First-principles data

At the SCAN level, orthorhombic TiSi2O6 [C222] shows a calculated bandgap of 4.62 eV.
At the PBEsol level, alpha-LiMgP (uniaxially strained by +1% along [110]) shows a total energy per atom referenced to zero strain of 0.519 meV atom⁻¹ and an applied uniaxial stress (σ > 0 for tension) of 1.019 GPa.
According to r²SCAN, monoclinic PdNiGaAg [Cm] (remark: doubtful: it includes the strain energy of another functional's geometry) has an E_form of -0.12 eV/atom.
At the HSE06@PBE level, Al2TaNbO8 [Cm] shows a calculated lowest direct bandgap of 5.931 eV.